Computed values

1. quartz (silicon(IV) oxide) (#154), pair made of substitutional Al on the Si site and interstitial K, q = 0, point group C1: HSE06 at r²SCAN's lattice mean Al–O distance (defect Al to 3 O neighbours) 1.723 Å